{"compound": "O vacancy near the interface of SiO₂ on Si₀.₅Ge₀.₅(001) strained to Si", "system": "5.7 Å into the amorphous SiO2 from interface 1, total charge 0, reaction: Si-Si + H2 → Si-H + H-Si", "method": "RPBE", "remark": "one path at one site in one model; the reactants have a lower arrangement; not checked against measurements", "forward barrier [eV]": 1.78, "reaction energy (final less initial state) [eV]": -1.07}